Computed values

[r2SCAN+rVV10 shifted to the HSE06 gap] SbI2F6 (P-1): refractive index at 589 nm in a direction 44° from the a axis = 1.60, index of refraction at 589 nm along a principal axis tilted 43° from b = 2.38, refractive index (589 nm, 41° from c) = 3.00